Computed values

When the removal of one surface atom as SiCl(g) on Cl-exchanged Si(100)-(2×1):H (one H per dimer atom) with 0.8 H per nm² converted to Cl (1.18 nm² cell) is calculated with r2SCAN+rVV10 (remark: not checked against measurements; an upper bound), the removal energy (at the easiest site found, with any ligands taken from the surface) is 6.31 eV.

We ran r2SCAN+rVV10 on the removal of one surface atom as NH3(g) on initially clean AlN(10-10) with 9.7 adsorbed HF molecules per nm² (0.93 nm² cell) (remark: not checked against measurements; a rebuilt layer, which a real surface needn't reach; an upper bound) and found that its removal energy (at the easiest site found, with any ligands taken from the surface) is 1.66 eV.